Simulation summary

Compound	Symmetry	Case	observed	Theory	Remark	Result
orthorhombic Ag4Au3	Immm	uniaxial strain ε = +0.75% along [100]	-	SevenNet-l3i5 (machine-learned potential)	-	cell volume per atom 18.1 Å3/atom
orthorhombic C4H6I2N2Zn	Cmcm	-	-	HSE06+D3(BJ)	-	CBM effective mass 0.81 mₑ
orthorhombic ordered ZnS0.125Se0.25Te0.625	Pmm2	-	-	hybrid DFT (HSE06)	-	density 5.343 g/cc; mean distance to the closest neighbouring atom 2.522 Å; a-axis length 4.207 Å; lattice parameter b 16.85 Å; lattice constant c 5.924 Å; average nearest-neighbor distance at the 4-coordinate Zn site 2.577 Å
Hf2CoIn	P4/mmm	no spin	-	DFT (LDA)	doubtful: it includes the strain energy of another functional's geometry	E − E(FM start) -9.99 meV per Co atom
orthorhombic Bi2InSe4	Pbam	-	-	OFR2	doubtful: it includes the strain energy of another functional's geometry	ΔHf -0.37 eV atom⁻¹
orthorhombic ordered In0.5Ga0.5P0.5As0.5	Pmm2	(001)-plane biaxial strain: +1.6%	-	M08-SO	-	theoretical band gap Eg 2.60 eV
tetragonal Pt3Fe5	I-4m2	-	-	MACE-MPA-0 (machine-learned potential)	without LO-TO splitting	highest optical phonon frequency at Γ 214 cm^-1
trigonal ordered Mg0.25Zn0.75S0.75Te0.25	P3m1	-	-	DFT (r2SCAN)	-	ΔHf -0.98 eV atom⁻¹
Hf2WC2N	Imm2	-	-	PET-MAD-S 1.6 (machine-learned potential)	without LO-TO splitting	highest optical phonon frequency at Γ 656 cm^-1
trigonal Al4In2N3As3	P3m1	-	-	N12	-	ΔHf -0.11 eV atom⁻¹
Ba2HfOS3	Immm	+1% biaxial strain in the (001) plane, other dimensions held	-	evGW0@r2SCAN	-	theoretical minimum direct energy gap 3.271 eV
monoclinic ordered Sn0.5Ge0.5S0.5Se0.5	P2_1/m	(001)-plane biaxial strain: +1%	-	r2SCAN+rVV10	-	a-axis length 4.489 Å; lattice parameter b 3.937 Å; lattice constant c 11.15 Å; density 5.096 g/cc; mean distance to the closest neighbouring atom 2.525 Å; minimum first-shell distance around Ge 2.427 Å
AlB2-type NbB2	P6/mmm	+2.4% biaxial strain in the (10-10) plane	-	DFT (LDA)	-	cell volume per atom 9.3 Å3/atom
AlGaSSe2	Cm	Cm order with 57% unlike pairs	-	GW (G₀W₀@r2SCAN)	-	theoretical band gap Eg 3.22 eV
monoclinic Cu2SiSe3	Cm	Cm configuration	-	rSCAN	doubtful: it includes the strain energy of another functional's geometry	ΔHf -0.25 eV atom⁻¹
α-Pd3Nb	-	(001)-plane biaxial strain: +2.4%	-	DFT-PBEsol	-	spectral reflectance at 589 nm 56.03 %; index of refraction n for 589 nm light 5.279; extinction coefficient k at 589 nm 2.933; index of refraction n for 193 nm light 0.900; extinction coefficient k at 193 nm 2.274
MnFe3PtNi3	Imm2	-0.5% biaxial strain in the (001) plane	-	vdW-DF2	-	total magnetic moment per atom 1.57 μ_B/atom
foordite (tin niobate)	-	-	-	hybrid DFT (HSE06)	-	onset energy of strong light absorption (abs. coeff. 10/μm) 2.877 eV; spectral reflectance at 589 nm 19.76 %; index of refraction n for 589 nm light 2.601; extinction coefficient k at 589 nm 0.000; index of refraction n for 193 nm light 2.181; extinction coefficient k at 193 nm 1.607
orthorhombic NiIrCa	Imma	-	-	r2SCAN+rVV10	-	near-Fermi-level density of states (DOS, window half-width ≈ 0.2 eV) 0.659 states/eV per atom
monoclinic Si5Ge6C	Pm	-	-	rev-vdW-DF2	-	near-Fermi-level density of states (DOS, window half-width ≈ 0.4 eV) 0.075 states/eV per atom
Al7P2As3Sb2	R3m	-	-	PET-MAD-S 1.6+D3(BJ) (machine-learned potential)	without LO-TO splitting	highest optical phonon frequency at Γ 452 cm^-1
Ge4Sn4S2Te5Se	P2/m	+1.5% biaxial strain in the (001) plane	-	DFT-PBEsol	-	cell volume per atom 26.2 Å3/atom
rhombohedral Pb4N2HBr	R-3m	-	-	DFT-PBEsol	-	near-Fermi-level density of states (DOS, window half-width ≈ 0.2 eV) 0.198 states/eV per atom
monoclinic ordered FeI2.5Br0.5	Cm	in the Ir2I5Br lattice	-	hybrid DFT (HSE06)	-	max. atomic spin moment ms 3.980 μ_B
Zr2NiBiP	P63/mmc	-	-	DFT (r2SCAN)	-	near-Fermi-level density of states (DOS, window half-width ≈ 0.2 eV) 0.771 states/eV per atom
cubic Al7Ti	Fm-3m	(001)-plane biaxial strain: +2%	-	DFT (LDA)	-	cell volume per atom 15.7 Å3/atom
tetragonal Ga2Ir2Ca	P4/mbm	-	-	DFT-PBEsol	-	theoretical band gap Eg 0.00 eV
rhombohedral LaFCl2	R3m	uniaxial [1-100] strain of +1.5%, laterally clamped	-	rSCAN	-	orientationally averaged effective hole mass (harmonic average) 1.342 mₑ
monoclinic ZnCu2SiSSe3	Cc	-	-	hybrid DFT (HSE06)	-	density 4.922 g/cc; mean distance to the closest neighbouring atom 2.273 Å; a-axis length 10.79 Å; lattice parameter b 7.837 Å; lattice constant c 7.810 Å; conventional unit cell angle β 90.51 degrees
rhombohedral AuPrO3	R-3c	-	-	SOGGA	doubtful: the cell isn't fully relaxed	near-Fermi-level density of states (DOS, window half-width ≈ 0.2 eV) 1.432 states/eV per atom; spin polarisation of the electronic states near the Fermi level 72.12 %; max. atomic spin moment ms 1.551 μ_B
AgCu2AsSe4	I-42m	-	-	hybrid DFT (HSE06)	-	ΔHf -0.22 eV atom⁻¹
Heusler MnCo2Si	Fm-3m	+0.8% biaxial strain in the (001) plane	unstrained MnCo2Si (L21, Fm-3m): ordered moment 3.6 μB (for Mn)	DFT-PBEsol	-	near-Fermi-level density of states (DOS, window half-width ≈ 0.2 eV) 0.306 states/eV per atom; mean Fermi velocity ⟨vF⟩ 5.099 10⁵ m/s; spin polarisation of the electronic states near the Fermi level 97.50 %; max. atomic spin moment ms 2.940 μ_B; strain energy Es 1.232 meV per atom; mean in-plane stress (negative in compression) 2.460 GPa